Compound	Space group	Case	Method	Remark	Result
ring adsorbate cyclo[CH$_{2}$CH$_{2}$CH$_{2}$CH$_{2}$CH$_{2}$] on MoSi$_{2}$(110), tetragonal, Mo/Si-terminated	-	-	optB88-vdW//rev-vdW-DF2	the same calculation in rev-vdW-DF2 missed its lab check	E$_{ads}$ (negative if bound) -0.70 eV; E$_{f}$ (vs. CH$_{4}$(g), H$_{2}$(g)) 2.78 eV
3-atom tantalum nucleus on the surface of monolayer WS$_{2}$	-	putative global minimum, unreacted with the surface	rev-vdW-DF2	the same calculation in r2SCAN+rVV10 missed its lab check; the intact adatom is only metastable; rests on an intact structure that is metastable against reacting with the surface	average adatom–adatom binding energy per atom of the cluster, isolated-adatom reference (positive = attractive) 2.54 eV
bare W(110)	-	surface W atom (bonded to 10 W, and to 2 C and Ru of the adsorbate; level with the adsorbate-free surface's top heavy atom) beside intact adsorbed (2,4-dimethylpentadienyl)(ethylcyclopentadienyl)ruthenium, coverage 0.88 per nm²	r2SCAN ΔSCF on r2SCAN+rVV10 geometries	its lab check passed, but had no case like this; partly dissociated, with a bond stretched by over 18%	E$_{B}$(W 4f7/2) (E$_{F}$ = 0, calibrated to one experimental line) 31.27 eV; W 4f7/2 relative binding energy (substrate line set to zero) -0.13 eV; W 4f7/2 core-level shift excluding final-state screening, relative to the same line of the substrate -0.01 eV; final-state term of ΔE$_{B}$(W 4f7/2) relative to the substrate peak -0.12 eV
RuOF4 adsorbed on Ru(0001) precovered with 23.6 B per nm²	-	1.02 nm² cell	r2SCAN+rVV10//rev-vdW-DF2	the same calculation in rev-vdW-DF2 missed its lab check on clean surfaces; it may split as it lands; the layer has a lower arrangement that the search missed; the search may have missed a lower arrangement of the layer	E$_{ads}$ (negative if bound) -5.53 eV
MnCl$_{2}$(10$\bar{1}$4)	-	reaction Mn(C2H5)2* → Mn vacancy + Mn(C2H5)2(g) at a top Mn atom (originally bonded to 5 Cl), 1.58 nm² slab cell	ωB97M-V//r2SCAN+rVV10	not checked against measurements; a state may be metastable	E$_{des}$(etch product) 2.34 eV
NiCl$_{2}$ + O$_{2}$ + NH$_{3}$ thermal ALD of Ni on an Ni(111) substrate, reactants dosed in the order listed	-	doses: 10 Pa for 2 s then 100 Pa for 10 s then 100 Pa for 10 s, with 5 s purges	a mean-field microkinetic model on rev-vdW-DF2 (worse than guessing on published processes)	this model missed its lab check; growth may be false or begin too cold, as the functionals may put it too far downhill; may miss an oxide, with no Hubbard U; saturation is unsure, as dense layers rebuild the surface; rests on which adsorbates are assumed to crowd each other; the precursor would condense; the film may be impure; by-products leave only because the model's crowding weakens their binding	upper temperature limit of the ALD window (scanned from 50 to 400 °C) 350 °C
single Mg atom adsorbed on clean orthorhombic NiSi(010) (Pnma axes, b shortest)	-	-	r2SCAN+rVV10	probably depends on the cell's size; the thin slab distorts; the surface is metastable, as it has a lower form	nearest-neighbor Ni distance at the lowest-energy site 2.54 angstrom; vertical distance above the outermost atom of the clean surface, at the minimum-energy site 1.24 angstrom; Bader charge in the most favourable adsorption site 1.44 e; abs(m$_{s}$) of the adatom from Hirshfeld partitioning, lowest-energy adsorption site 0.00 μ_B
regular Hf atom (as a self-trapping site) near the interface of HfO2/nitrided SiO2 on Si(001)	-	3.3 Å from the second SiO$_{2}$/HfO$_{2}$ interface, numbered 3, into amorphous HfO$_{2}$, 5 O bonded	HISS	one site in one model; shallow levels aren't counted	stable charge state throughout the Si band gap 0.00 e
Cl interstitial in amorphous In-Ga-Zn-O (In:Ga:Zn = 1:4:1)	-	avg. over sites	HSE06 (relaxed in HSE06) + transition-state theory with r2SCAN prefactors	a learned potential made the glass; not checked against measurements; a lower hop is often missed; one hop doesn't show how mobile it is	log₁₀ of the minimum-barrier Cl site-to-site hop rate (per s), charge -1, at 100 °C -6.0; log₁₀ of the minimum-barrier Cl site-to-site hop rate (per s), charge -1, at 250 °C -0.5; log₁₀ of the minimum-barrier Cl site-to-site hop rate (per s), charge -1, at 400 °C 2.6
SiBr$_{2}$N(CH$_{3}$)$_{2}$(ads) → N(CH$_{3}$)$_{2}$(ads) + SiBr$_{2}$(ads) on Mo$_{5}$Si$_{3}$(110) with Si termination	-	-	harmonic transition-state theory on r2SCAN+rVV10//rev-vdW-DF2	the same calculation in rev-vdW-DF2 missed its lab check on barriers	decadic logarithm of the forward rate coefficient in s⁻¹ at 200 °C 7.6; decadic logarithm of the forward rate coefficient in s⁻¹ at 300 °C 8.7; decadic logarithm of the forward rate coefficient in s⁻¹ at 400 °C 9.5; base-10 logarithm of the per-site reverse rate constant in s⁻¹ at 300 °C and unit coverages 2.6
CCHCHCHC* on Al/Ru-terminated RuAl(110)	-	-	r2SCAN+rVV10//rev-vdW-DF2	the same calculation in rev-vdW-DF2 missed its lab check; the slab's lower magnetic state isn't used	E$_{f}$ (vs. CH$_{4}$(g), H$_{2}$(g)) 5.21 eV
monoclinic HfO2(010) between TiN(001) electrodes with 3.7 more O per nm²	-	O atom (bonded to 1 Ti at 1.87 Å and 2 Hf at 2.07 to 2.27 Å; 2.0 Å from the defect's centre; 2.1 Å into the monoclinic HfO2(010) from the electrode's outer plane) at a Ti vacancy (in the electrode's outer plane) in a stack	PBEsol ΔSCF on r2SCAN geometries	atoms' shifts narrowly missed their lab check; one small model of the interface; includes a wider rearrangement of the stack; atoms move off their sites; the shift's zero is unsure by a few tenths of an eV	ΔBE(O 1s) vs. the defect-free m-HfO$_{2}$(010) mean at 3–5.5 Å from the metal -0.03 eV; initial-state component of the O 1s CLS vs. the mean line in pristine m-HfO$_{2}$(010) at 3–5.5 Å from the metal 0.36 eV; core-hole screening contribution to the O 1s BE shift, referenced to the average over sites 3–5.5 Å from the metal in defect-free m-HfO$_{2}$(010) -0.39 eV
aqueous-phase reaction SiH$_{3}$-SiH$_{3}$ + OH⁻ (Si–Si cleavage, Si cluster model)	-	microsolvated by 2 extra waters, 1 mol/L etchant, associative route	ωB97M-V/C-PCM//B3LYP-D4	this method missed its lab check; in ωB97M-V/SMD it lies below a neighboring minimum, so is no barrier from that side	free energy of the second transition state (Si–Si bond breaking) with respect to the isolated reactants at 25 °C 14.6 kJ mol⁻¹
(Zn, Hf)-codoped w-AlN with Zn on 8.33% and Hf on 8.33% of cation sites	-	Al$_{40}$Zn$_{4}$Hf$_{4}$N$_{48}$ SQS (one configuration), (0001) film strained biaxially by +2%, homogeneous +P to -P or reverse switching through the layered hexagonal structure	HSE06 on r2SCAN+rVV10 geometries	not checked against measurements	polarisation switching barrier 231.1 meV per formula unit
glassy SnO$_{2}$	-	reaction Sn-O + NH3 → Sn-NH2 + H-O of one molecule with one Sn-O bond, at one Sn–O–Sn linkage of 141°, 2.04 Å breaking bond selected for a low-energy final state, target Sn bonded to 6 O, leaving O to 2 Sn	PBE0-D3(BJ) on r2SCAN+rVV10 geometries	a learned potential made the glass	calculated gamma-point energy gap of the simulation cell before exposure to the molecule 3.08 eV; calculated E$_{g}$ (supercell, Γ, pre-reaction complex) 2.94 eV; calculated E$_{g}$ (Γ point, TS) 2.75 eV; calculated supercell band gap at Γ in the product state 2.97 eV
Pd(100) + 9.9 Cl/nm² (adsorbed on the bare surface)	-	reaction HCl(g) → Cl(surface) + 1/2 H2(g), 1.21 nm² slab cell	rev-vdW-DF2//r2SCAN+rVV10	r2SCAN+rVV10 missed its lab check; its electronic state is in doubt; r2SCAN+rVV10's magnetism here may be an artefact	mean reaction energy between zero coverage and this coverage -0.53 eV
gaseous Y(SiH3)Cp2	-	-	ωB97X-D3(BJ)	-	total dipole moment 4.66 D
regular Si-Si bond with 2 added H atoms near the SiO$_{2}$/Si$_{0.75}$Ge$_{0.25}$(001) interface, Si$_{0.75}$Ge$_{0.25}$ strained to Si	-	1.5 Å deep in Si$_{0.75}$Ge$_{0.25}$, measured from interface 1	TASK	one site in one model; one charge is only metastable; includes a wider rearrangement of the stack; its depth differs with its charge; the same calculation in HSE06 missed its lab check	E$_{t}$ − E$_{v}$ (+1/0), Si$_{0.75}$Ge$_{0.25}$ -0.52 eV
rutile GeO2	P42/mnm	Er on Ge's site	DD-RSH-CAM	a charge may not be stable; this method missed its lab check on levels	zero-phonon line energy E$_{ZPL}$ for capture of an electron by the defect with charge 0 3.71 eV; relaxation energy for electron capture in charge state 0 1.59 eV; average phonon energy for electron capture in charge state 0 59 meV; lower-bound Huang-Rhys factor for capture of an electron by the defect with charge 0 26.8; classical electron capture barrier ΔE$_{b}$ (initial charge 0) 0.71 eV; free-to-bound emission peak (radiative electron capture, initial q = 0) 2.12 eV
a-InZnO (In:Zn = 2:1)	-	O atom (bonded to 2 In and 2 Zn; 2.92 Å from the defect) at an O vacancy (charge 0; the missing O was bonded to 1 In and 2 Zn; nearest metals Zn at 1.7 Å, In at 1.8 Å, Zn at 2.4 Å, In at 3.5 Å and In at 3.5 Å)	r2SCAN meta-GGA	not checked against measurements; a learned potential made the glass; includes a lasting rearrangement of the glass; with the core hole its sign may differ	initial-state O 1s core-level shift (CLS) from the mean O binding energy in the defect-free film 0.33 eV; initial-state ΔBE(O 1s) vs. the same atom without the defect 0.38 eV
amorphous multicomponent oxide with In, Ga and Zn cations in a mole ratio of 2:1:1	-	12 O atoms (those within 4 Å of the defect) at an O vacancy (charge +2; the missing O was bonded to 3 In and 1 Zn; nearest metals In at 2.2 Å, In at 2.4 Å, In at 2.4 Å, Zn at 2.9 Å and Ga at 3.5 Å)	r2SCAN meta-GGA	not checked against measurements; a learned potential made the glass; includes a lasting rearrangement of the glass; without the cell's charged background, about 0.2 eV higher per unit of positive charge	average initial-state O 1s core-level binding energy shift relative to the same atoms in the defect-free structure 0.23 eV
a-InGaO (In:Ga = 1:2)	-	Ga atom (neighbours O at 1.81, 1.82 and 1.90 Å; H at 1.62 Å; nearest metal Ga at 3.15 Å; 1.62 Å from the defect) at an O vacancy holding one H (charge +1; as H on metal; the missing O was bonded to 2 In and 1 Ga; nearest metals Ga at 1.7 Å, In at 2.1 Å, In at 2.3 Å, Ga at 3.4 Å and Ga at 3.5 Å)	HSE06 on r2SCAN geometries	such values missed their lab check; a learned potential made the glass	C_Q(⁷¹Ga) 14.8 MHz; electric field gradient asymmetry parameter 0.88
SiI3OCH3 adsorbed on Si-terminated NbSi2(10-12) precovered with 11.7 O per nm²	-	1.53 nm² cell	optB88-vdW//rev-vdW-DF2	the same calculation in rev-vdW-DF2 missed its lab check on clean surfaces; the surface itself rearranges; the layer has a lower arrangement that the search missed; may include a further rebuilding of the surface; it binds differently on the clean surface	change in E$_{ads}$ with respect to the pristine surface (positive = less strongly bound) -0.13 eV
a-GaZnO (Ga:Zn = 1:2)	-	H atom (neighbours Ga at 1.62 Å (which has 3 O), Zn at 1.82 Å (3 O); nearest O at 2.81 and 2.84 Å) at an O vacancy holding one H (charge 0; as H on metal; the missing O was bonded to 1 Ga and 3 Zn; nearest metals Ga at 1.7 Å, Zn at 2.0 Å, Zn at 2.8 Å, Zn at 3.1 Å and Ga at 3.5 Å)	HSE06 on r2SCAN geometries	not checked against measurements; a learned potential made the glass; the structure isn't a minimum in HSE06; it may ionize in a larger cell; this form is never the stable one in HSE06	isotropic hyperfine coupling a$_{iso}$(¹H) 3.6 MHz; ¹H A-tensor principal value (smallest by absolute value) 2.4 MHz; ¹H hyperfine coupling tensor principal component (intermediate in magnitude) 2.5 MHz; largest-magnitude principal value of the ¹H hyperfine tensor 5.8 MHz
aqueous [Cr(SO4)(OH)(H2O)4]	-	octahedral, quartet, ligand bound by 1 sulfuryl O; ligand, in any protonation state: sulfate	B3LYP-D4/C-PCM with no outer waters	-	highest vibrational wavenumber in the harmonic approximation 3804 1/cm
monoclinic ZrO$_{2}$	P2$_{1}$/c	Zr-site Tc (Tc$_{Zr}$), charge +3, atom: O with 1 Tc at 1.79 Å and 2 Zr at 2.31 to 2.36 Å, 1.8 Å from the defect	PBEsol ΔSCF on r2SCAN geometries	such values missed their lab check; less sure, as charge may have moved towards the hole	O 1s XPS chemical shift vs. the equivalent site in the defect-free crystal 1.75 eV; O 1s core-level binding energy shift relative to the average over O sites in the perfect crystal 1.52 eV
amorphous multicomponent oxide with In, Ga and Zn cations in a mole ratio of 1:2:1	-	O atom (bonded to 1 In, 1 Ga and 1 Zn; to 2 In, 1 Ga and 1 Zn without the defect; 2.78 Å from the defect) at interstitial H (charge -1; as H on metal; nearest metals Zn at 1.6 Å, Ga at 1.8 Å, Ga at 2.6 Å, Ga at 3.2 Å and In at 3.2 Å)	r2SCAN meta-GGA	such values missed their lab check; a learned potential made the glass; usually not the lowest form at this charge; includes a lasting rearrangement of the glass	nuclear quadrupole coupling constant C_Q of ¹⁷O 3.82 MHz; electric field gradient asymmetry parameter 0.12
Ta$_{2}$Si	I4/mcm	self-supporting film (orientation (110), thickness 0.73 nm), 7-atomic-layer slab, both surfaces Ta-terminated, unrelaxed spacing of 0.75 Å to the subsurface Si layer, T = 300 K, transport along [001]	r2SCAN meta-GGA	not checked against measurements	ballistic conductance divided by width (G$_{b}$/W) 5.59 G₀/nm; area-normalized ballistic conductance 0.595 ×10¹⁵ S/m²; ballistic conductance per unit area relative to bulk 1.15; conductivity relative to bulk at the same constant relaxation time 1.08
anatase TiO2	I41/amd	Bi on Ti's site, net spin 1 μB at charge 0 and 0 μB at charge -1	HSE06 + one-dimensional multiphonon theory	one charge is never the lowest (negative U); the host also self-traps holes; other routes probably dominate; such values missed their lab check badly, and real capture can be far faster	hole capture cross section by direct multiphonon emission at 300 K for the defect in charge state -1 3e-22 cm²; hole capture cross section by direct multiphonon emission at 150 K for the defect in charge state -1 2.1e-22 cm²; hole capture cross section by direct multiphonon emission at 450 K for the defect in charge state -1 8e-22 cm²; hole trapping coefficient at 300 K via direct multiphonon emission, trap charge state -1 prior to capture 2.8e-15 cm³/s; E$_{a}$ of the hole-capture cross-section σ$_{p}$(T) around 300 K (initial charge state q = -1) 0.04 eV
amorphous SiO$_{2}$ surface at a coverage of 4.1 F atoms per nm²	-	C atom (bonded to H and 2 N; C-N 1.31 to 1.36 Å) of intact adsorbed 1,2,4-triazole, areal coverage of 0.69 per square nanometer	HSE06 ΔSCF on r2SCAN+rVV10 geometries	its lab check passed, but had no case like this; one small patch, and a learned potential made the glass; the surface is metastable, as it has a lower form	E$_{B}$(C 1s) (adsorbate-free surface E$_{vac}$ = 0, calibrated to one experimental line) 293.28 eV
bilayer of MoSiGeN4 (N-Si-N-Mo-N-Ge-N from the bottom) on WSi2N4 in AbBcBbA BaAcAaB stacking	-	atomic planes listed from the bottom, A/B/C for anions, layers strained to share one in-plane unit cell	rev-vdW-DF2	not checked against measurements	valence-band maximum (VBM) vs. vacuum above the slab -5.833 eV; conduction band edge E$_{c}$ relative to the vacuum level on the upper side -4.522 eV
a-GaZnO (Ga:Zn = 1:1)	-	O atom (bonded to 2 Ga and 2 Zn; 2.81 Å from the defect) at interstitial H (charge +1; as a hydroxyl; nearest metals Zn at 2.3 Å, Zn at 2.3 Å, Ga at 2.4 Å, Zn at 2.5 Å and Ga at 3.0 Å)	HSE06 on r2SCAN geometries	such values missed their lab check; a learned potential made the glass	nuclear quadrupole coupling constant C_Q of ¹⁷O 3.99 MHz